Formula, Symmetry, Theory, Bulk modulus B0 [GPa]
AlYSc2O6, R3, MACE-MPA-0 (machine-learned potential), 169